Formula & Symmetry & Method & Bulk modulus [GPa] & expt. \\
\hline
gamma-TiAl & P4/mmm & DFT-PBE & 115 & TiAl (γ, P4/mmm): bulk modulus 111 GPa \\